{"compound": "TiTaN", "space_group": "Cmmm", "system": "on the lattice of TiMoN", "method": "DFT (PBE)", "average nearest-neighbor distance [Å]": 2.055, "mean distance between the tantalum site and the 3 closest atoms [Å]": 2.105}
{"compound": "NbWCN", "space_group": "Pmm2", "system": "+2.25% shear strain between [001] and [010]", "method": "DFT (PBE)", "average nearest-neighbor distance [Å]": 2.194, "shortest center-to-vertex distance in the Nb coordination polyhedron [Å]": 2.238, "maximum first-shell bond length around niobium [Å]": 2.260}
{"compound": "galena (PbS)", "system": "+4.5% axial strain along [110] at fixed cross-section", "method": "DFT (PBE)", "average nearest-neighbor distance [Å]": 3.004, "shortest center-to-vertex distance in the Pb coordination polyhedron [Å]": 3.004, "maximum first-shell bond length around lead [Å]": 3.072}
{"compound": "Pb2TiMoO6", "space_group": "P4/mmm", "system": "in the unit cell of Ba2TiMoO6", "method": "DFT (PBEsol)", "average nearest-neighbor distance [Å]": 2.136, "mean distance between the lead site and the 12 closest atoms [Å]": 2.823}
{"compound": "Y4AsO4Cl", "space_group": "P2/m", "system": "+1% axial strain along [010] at fixed cross-section", "method": "r2SCAN meta-GGA", "average nearest-neighbor distance [Å]": 2.385, "shortest center-to-vertex distance in the Y coordination polyhedron [Å]": 2.236, "maximum first-shell bond length around yttrium [Å]": 2.365}
{"compound": "Bi2S3", "space_group": "R-3m", "system": "+2% axial strain along [11-20] at fixed cross-section", "method": "PBE+D3(BJ)", "average nearest-neighbor distance [Å]": 2.777, "shortest center-to-vertex distance in the S coordination polyhedron [Å]": 2.729, "maximum first-shell bond length around sulfur [Å]": 2.982}
{"compound": "ordered Ga1.5Al0.5AsBi", "space_group": "Cm", "system": "in the unit cell of Ga3AlAs2Sb2", "method": "DFT (PBEsol)", "average nearest-neighbor distance [Å]": 2.488, "mean distance between the bismuth site and the 4 closest atoms [Å]": 2.667}
{"compound": "Mo4S7Se", "space_group": "R3m", "system": "on the lattice of Sn4S7Se", "method": "DFT (PBE)", "average nearest-neighbor distance [Å]": 2.415, "mean distance between the molybdenum site and the 6 closest atoms [Å]": 2.560}
{"compound": "TiTaC2", "space_group": "C2/m", "system": "+2.25% uniaxial strain along [001], other dimensions held", "method": "r2SCAN meta-GGA", "average nearest-neighbor distance [Å]": 2.198, "shortest center-to-vertex distance in the C coordination polyhedron [Å]": 2.193, "maximum first-shell bond length around carbon [Å]": 2.275}
{"compound": "Ni3B", "space_group": "Pnma", "system": "+2.4% axial strain along [010] at fixed cross-section", "method": "r2SCAN meta-GGA", "average nearest-neighbor distance [Å]": 2.014, "shortest center-to-vertex distance in the B coordination polyhedron [Å]": 2.012, "maximum first-shell bond length around boron [Å]": 2.334}
{"compound": "LuAlTa2O8", "space_group": "P2", "system": "on the lattice of LuScTa2O8", "method": "DFT (PBEsol)", "average nearest-neighbor distance [Å]": 1.977, "mean distance between the aluminum site and the 6 closest atoms [Å]": 2.017}
{"compound": "Ti7TaSiC3", "space_group": "Cm", "system": "[001]–[010] shear strain: +1.5%", "method": "DFT (PBE)", "average nearest-neighbor distance [Å]": 2.137, "shortest center-to-vertex distance in the Ta coordination polyhedron [Å]": 2.130, "maximum first-shell bond length around tantalum [Å]": 2.135}
{"compound": "LaCo2P2", "space_group": "I4/mmm", "system": "in the unit cell of LaCo2B2", "method": "DFT (PBE)", "average nearest-neighbor distance [Å]": 2.300, "mean distance between the phosphorus site and the 4 closest atoms [Å]": 2.151}
{"compound": "WTi3Te8", "space_group": "Imm2", "system": "in the unit cell of WMo3Te8", "method": "rev-vdW-DF2", "average nearest-neighbor distance [Å]": 2.744, "mean distance between the titanium site and the 6 closest atoms [Å]": 2.760}
{"compound": "TaVMoO8", "space_group": "Cm", "system": "-2.25% biaxial strain in the (010) plane, other dimensions held", "method": "DFT (PBEsol)", "average nearest-neighbor distance [Å]": 1.784, "shortest center-to-vertex distance in the Ta coordination polyhedron [Å]": 1.858, "maximum first-shell bond length around tantalum [Å]": 2.058}
{"compound": "CdHgZnS3", "space_group": "Imm2", "system": "+6.75% shear strain between [001] and [100]", "method": "DFT-LDA", "average nearest-neighbor distance [Å]": 2.408, "shortest center-to-vertex distance in the S coordination polyhedron [Å]": 2.312, "maximum first-shell bond length around sulfur [Å]": 2.518}
{"compound": "TiSe2", "system": "2D sheet", "method": "DFT (PBE)", "average nearest-neighbor distance [Å]": 2.565, "geometric thickness (center to center of the outermost atoms) [Å]": 3.102, "unit-cell parameter a [Å]": 3.539, "mean distance between the titanium site and the 6 closest atoms [Å]": 2.565}
{"compound": "ordered Co2Hf0.5Zr0.5Si2", "space_group": "Cmmm", "system": "[010]–[100] shear strain: +5.4%", "method": "DFT (PBEsol)", "average nearest-neighbor distance [Å]": 2.318, "shortest center-to-vertex distance in the Si coordination polyhedron [Å]": 2.200, "maximum first-shell bond length around silicon [Å]": 2.334}
{"compound": "NaTl", "space_group": "Fd-3m", "system": "+3% biaxial strain in the (110) plane, other dimensions held", "method": "DFT (PBE)", "average nearest-neighbor distance [Å]": 3.357, "shortest center-to-vertex distance in the Tl coordination polyhedron [Å]": 3.351, "maximum first-shell bond length around thallium [Å]": 3.439}
{"compound": "Si8C7Ge", "space_group": "Pm", "system": "ε_biax = +1% in the (001) plane, all other strains zero", "method": "DFT (PBE)", "average nearest-neighbor distance [Å]": 1.936, "shortest center-to-vertex distance in the Ge coordination polyhedron [Å]": 2.223, "maximum first-shell bond length around germanium [Å]": 2.265}
{"compound": "FeCoSn2", "space_group": "P6/mmm", "system": "+3.6% biaxial strain in the (0001) plane, other dimensions held", "method": "DFT (PBE)", "average nearest-neighbor distance [Å]": 2.675, "shortest center-to-vertex distance in the Fe coordination polyhedron [Å]": 2.738, "maximum first-shell bond length around iron [Å]": 2.753}
{"compound": "ordered Ga0.8Al0.2Bi", "space_group": "I-4", "system": "in the unit cell of Ga4AlSb5", "method": "DFT (PBEsol)", "average nearest-neighbor distance [Å]": 2.649, "mean distance between the bismuth site and the 4 closest atoms [Å]": 2.652}
{"compound": "FeCoB2", "space_group": "Amm2", "system": "+2% axial strain along [100] at fixed cross-section", "method": "DFT (PBE)", "average nearest-neighbor distance [Å]": 1.979, "shortest center-to-vertex distance in the B coordination polyhedron [Å]": 1.858, "maximum first-shell bond length around boron [Å]": 1.858}
{"compound": "CuAu-ordered In0.5Ga0.5Sb", "system": "[100]–[001] shear strain: +3.6%", "method": "r2SCAN meta-GGA", "average nearest-neighbor distance [Å]": 2.705, "shortest center-to-vertex distance in the Ga coordination polyhedron [Å]": 2.669, "maximum first-shell bond length around gallium [Å]": 2.707}
{"compound": "TlCd", "space_group": "Pmma", "system": "in the unit cell of MgCd", "method": "DFT (PBEsol)", "average nearest-neighbor distance [Å]": 3.009, "mean distance between the thallium site and the 12 closest atoms [Å]": 3.080}
{"compound": "VNbS4", "system": "2D sheet", "method": "DFT (PBE)", "average nearest-neighbor distance [Å]": 2.407, "geometric thickness (center to center of the outermost atoms) [Å]": 3.100, "unit-cell parameter a [Å]": 3.279, "lattice constant b [Å]": 5.663, "mean distance between the vanadium site and the 6 closest atoms [Å]": 2.398}
{"compound": "Zr3Si3N8", "space_group": "R-3m", "system": "on the lattice of Zr3Ge3N8", "method": "DFT (PBEsol)", "average nearest-neighbor distance [Å]": 2.029, "mean distance between the silicon site and the 6 closest atoms [Å]": 2.011}
{"compound": "VSnSe4", "space_group": "P-3m1", "system": "[1-100]–[0001] shear strain: +1.2%", "method": "PBE+D3(BJ)", "average nearest-neighbor distance [Å]": 2.612, "shortest center-to-vertex distance in the Se coordination polyhedron [Å]": 2.544, "maximum first-shell bond length around selenium [Å]": 2.687}
{"compound": "SrSi6N8", "space_group": "Imm2", "system": "+4.5% shear strain between [001] and [100]", "method": "DFT (PBEsol)", "average nearest-neighbor distance [Å]": 1.774, "shortest center-to-vertex distance in the N coordination polyhedron [Å]": 1.678, "maximum first-shell bond length around nitrogen [Å]": 1.778}
{"compound": "ScPb2BiS6", "space_group": "Fm-3m", "system": "in the unit cell of ScPb2TaS6", "method": "DFT (PBEsol)", "average nearest-neighbor distance [Å]": 2.589, "mean distance between the bismuth site and the 6 closest atoms [Å]": 2.470}
{"compound": "ordered Cd0.1Zn0.9", "space_group": "Amm2", "system": "ε_biax = +1.5% in the (001) plane, all other strains zero", "method": "r2SCAN meta-GGA", "average nearest-neighbor distance [Å]": 2.723, "shortest center-to-vertex distance in the Zn coordination polyhedron [Å]": 2.703, "maximum first-shell bond length around zinc [Å]": 3.141}
{"compound": "InGaAlAs3", "space_group": "P3m1", "system": "in the unit cell of InGaAlP3", "method": "DFT (PBEsol)", "average nearest-neighbor distance [Å]": 2.391, "mean distance between the arsenic site and the 4 closest atoms [Å]": 2.426}